Relaxed structures from a DFT study of the reaction AlH3(N(CH3)3)* → AlH3* + N(CH3)3* on Al-terminated Al3Ti(110) precovered with 7.1 CH3 per nm²

They can include metastable forms and reference structures, such as a clean host or a free molecule. Learned potentials proposed many of the starting structures, and made any amorphous part.

A slab (Al66C10H30Ti18), relaxed in rev-vdW-DF2 with the first 48 atoms held:
124
Lattice="10.842 0 0 -2.7105 12.9145 0 0 0 27.5" pbc="T T F"
Al 1.355 2.152 6
Al 4.066 2.152 6
Al 6.776 2.152 6
Al 9.487 2.152 6
Al -1.355 6.457 6
Al 1.355 6.457 6
Al 4.066 6.457 6
Al 6.776 6.457 6
Al -1.355 10.762 6
Al 1.355 10.762 6
Al 4.066 10.762 6
Al 6.776 10.762 6
Al 0 0 7.355
Ti 2.711 0 7.355
Al 5.421 0 7.355
Ti 8.132 0 7.355
Ti 0 4.305 7.355
Al 2.71 4.305 7.355
Ti 5.421 4.305 7.355
Al 8.132 4.305 7.355
Al 0 8.61 7.355
Ti 2.711 8.61 7.355
Al 5.421 8.61 7.355
Ti 8.131 8.61 7.355
Al 1.355 2.152 8.71
Al 4.066 2.152 8.71
Al 6.776 2.152 8.71
Al 9.487 2.152 8.71
Al -1.355 6.457 8.71
Al 1.355 6.457 8.71
Al 4.066 6.457 8.71
Al 6.776 6.457 8.71
Al -1.355 10.762 8.71
Al 1.355 10.762 8.71
Al 4.066 10.762 8.71
Al 6.776 10.762 8.71
Ti 0 0 10.066
Al 2.711 0 10.066
Ti 5.421 0 10.066
Al 8.132 0 10.066
Al 0 4.305 10.066
Ti 2.71 4.305 10.066
Al 5.421 4.305 10.066
Ti 8.132 4.305 10.066
Ti 0 8.61 10.066
Al 2.711 8.61 10.066
Ti 5.421 8.61 10.066
Al 8.131 8.61 10.066
Al 4.073 6.455 11.279
Al 4.07 10.764 11.268
Al 1.337 2.118 11.43
Al 6.79 2.125 11.373
Al 4.067 2.153 11.416
Al -1.338 6.492 11.416
Al 6.775 6.458 11.435
Al -1.359 10.758 11.429
Al 9.468 2.179 11.462
Al 1.388 6.453 11.452
Al 1.377 10.76 11.452
Al 6.758 10.773 11.457
Ti 5.436 4.29 12.709
Ti 0.037 4.361 12.728
Ti 2.756 8.596 12.714
Ti 8.137 8.618 12.737
Ti 0.004 12.884 12.742
Ti 8.101 0.034 12.814
Al 5.38 0.018 12.852
Al 2.724 4.218 12.944
Al 8.155 4.41 12.92
Al 5.464 8.582 12.923
Al 0.036 8.628 12.967
Al 8.112 12.878 13
Al 4.071 6.44 13.84
Al 4.055 10.725 13.814
Al 6.796 2.228 14.002
Al 1.401 2.071 14.203
Al 4.115 2.193 14.235
Al 9.569 2.384 14.192
Al -1.332 6.507 14.225
Al 1.425 6.352 14.292
Al 6.738 6.452 14.252
Al -1.347 10.747 14.257
Al 6.731 10.683 14.263
Al 1.419 10.855 14.294
H 7.919 0.002 15.163
C 7.204 0.825 15.418
H 6.269 0.347 15.737
C 1.282 1.511 16.143
C 9.366 3.062 16.084
C 4.367 2.437 16.227
H 8.4 3.576 16.218
C 1.862 6.113 16.248
C 6.337 6.269 16.223
C -1.299 6.975 16.189
C 6.215 10.601 16.218
H 0.369 0.92 16.309
H 7.658 1.337 16.278
H -0.676 3.8 16.252
C -1.33 10.537 16.263
C 1.895 10.93 16.254
H 2.145 0.874 16.386
H 2.811 5.564 16.367
H 5.388 5.743 16.411
H -0.387 7.537 16.432
H 5.133 10.7 16.406
H 2.932 11.26 16.428
H 5.314 2.948 16.458
H 8.682 7.603 16.452
H 3.548 3.065 16.613
H 6.529 9.637 16.646
H -0.446 9.972 16.582
H 8.63 9.996 16.621
H 7.136 5.694 16.717
H 6.279 7.259 16.704
H 1.798 9.927 16.701
H -1.304 11.526 16.746
H 4.349 1.48 16.77
H 1.275 2.37 16.83
H 1.078 5.54 16.766
H 9.519 6.067 16.812
H 1.974 7.086 16.753
H 6.717 11.409 16.777
H 1.233 11.62 16.801
H 9.463 2.28 16.851
